{"compound": "Hf3Os/a-Al2O3 gate stack", "method": "DFT-r2SCAN", "remark": "a learned potential made the glass; this method failed a lab check: effective work function on HfO₂", "effective work function (EWF) [eV]": 3.501}
{"compound": "Cu3Au on amorphous HfSiO4", "method": "DFT-r2SCAN", "remark": "a learned potential made the glass; this method failed a lab check: effective work function on HfO₂", "effective work function (EWF) [eV]": 4.458}
{"compound": "crystalline IrOs/a-Al2O3 gate stack, with 4.5 interfacial O atoms per nm²", "method": "DFT-r2SCAN", "remark": "a learned potential made the glass; this method failed its lab check", "effective work function (EWF) [eV]": 5.706}
{"compound": "crystalline Cr3Ni/a-Al2O3 gate stack, with 7 interfacial O atoms per nm²", "method": "DFT-r2SCAN", "remark": "a learned potential made the glass; this method failed its lab check", "effective work function (EWF) [eV]": 4.818}
{"compound": "crystalline Ta on amorphous Al2O3 with 4.5 O/nm² between them", "method": "DFT-r2SCAN", "remark": "a learned potential made the glass; this method failed its lab check", "effective work function (EWF) [eV]": 3.962}
{"compound": "largely disordered AlPd/a-ZrO2 gate stack, with 7 interfacial O atoms per nm²", "method": "DFT-r2SCAN", "remark": "a learned potential made the glass; this method failed its lab check", "effective work function (EWF) [eV]": 4.110}
{"compound": "crystalline Au/a-ZrO2 gate stack", "method": "DFT-r2SCAN", "remark": "a learned potential made the glass; this method failed its lab check", "effective work function (EWF) [eV]": 4.912}
{"compound": "crystalline Nb3ZrN4/a-Al2O3 gate stack, with 4.5 interfacial O atoms per nm²", "method": "DFT-r2SCAN", "remark": "a learned potential made the glass; this method failed its lab check", "effective work function (EWF) [eV]": 4.738}
{"compound": "Hf3Ru/a-ZrO2 gate stack", "method": "DFT-r2SCAN", "remark": "a learned potential made the glass; this method failed a lab check: effective work function on HfO₂", "effective work function (EWF) [eV]": 3.676}
{"compound": "largely disordered Zr3Au on amorphous HfO2 with 7 O/nm² between them", "method": "DFT-r2SCAN", "remark": "a learned potential made the glass; this method failed its lab check", "effective work function (EWF) [eV]": 3.573}
{"compound": "Ba3Ni on amorphous SiO2", "method": "DFT-r2SCAN", "remark": "a learned potential made the glass", "effective work function (EWF) [eV]": 2.696, "workfunction of the detached gate metal [eV]": 2.268}
{"compound": "HfTa/a-ZrO2 gate stack", "method": "DFT-r2SCAN", "remark": "a learned potential made the glass; this method failed a lab check: effective work function on HfO₂", "effective work function (EWF) [eV]": 3.691}
{"compound": "crystalline TaC/a-HfSiO4 gate stack, with 4.5 interfacial O atoms per nm²", "method": "DFT-r2SCAN", "remark": "a learned potential made the glass; this method failed its lab check", "effective work function (EWF) [eV]": 5.928}
{"compound": "Ir3Y/a-ZrO2 gate stack", "method": "DFT-r2SCAN", "remark": "a learned potential made the glass; this method failed a lab check: effective work function on HfO₂", "effective work function (EWF) [eV]": 4.093}
{"compound": "largely disordered PbRu on amorphous ZrO2 with 4.5 O/nm² between them", "method": "DFT-r2SCAN", "remark": "a learned potential made the glass; this method failed its lab check", "effective work function (EWF) [eV]": 4.589}
{"compound": "largely disordered CaPd/a-Al2O3 gate stack", "method": "DFT-r2SCAN", "remark": "a learned potential made the glass; this method failed its lab check", "effective work function (EWF) [eV]": 3.332}